| formula | symmetry | functional | theoretical lowest direct bandgap [eV] | theoretical band gap including spin-orbit coupling [eV] |
|---|---|---|---|---|
| ordered MnI1.5Br0.5 | P3m1 | r2SCAN+U+rVV10 | 3.00 | 2.36 |